monoclinic Cs₂AuO₂I (P2₁/m); r²SCAN; average volume per atom: 34.7 A^3/atom
trigonal Ca₂Mg₃CdN₄ (P3m1); DD-RSH-CAM with spin-orbit coupling; offset of the lowest direct gap above the band gap calculated with DD-RSH-CAM: 0.00 eV
hexagonal K₂NpF₆ (P-62m); r²SCAN; largest atomic magnetic moment: 2.60 μ_B; magnetisation μ0M: 0.00 T; min(E_non-FM) − EFM: -1 meV per magnetic atom
CsCu2NiF9 (Cmmm); r²SCAN; magnetization M: 0.00 Bohr magnetons per atom
cubic BaAuGa (P2₁3); r²SCAN; magnetization M: 0.00 Bohr magnetons per atom
Pb2Mn3O8 (C2/m); PBE; ΔEf: -1.55 eV per atom
orthorhombic MnSe (Cmcm); PBE; ΔEf: -0.40 eV per atom [measured: MnSe (Fm-3m): formation enthalpy = -178 kJ/mol, or -0.922 eV/atom]
As8P8Te4 (P-1); r²SCAN (remark: the crystal is unstable); energy liberated on incorporation of O₂: 5.99 eV per molecule